Within HSE06 on r2SCAN geometries, a Zn atom (bonded to 5 O at 1.93 to 2.22 Å) in amorphous InGaZnO4 (defect-free, quenched sample 8) (remark: such values missed their lab check; a learned potential made the glass) is found to have a ⁶⁷Zn quadrupole coupling constant (C_Q) of -25.6 MHz.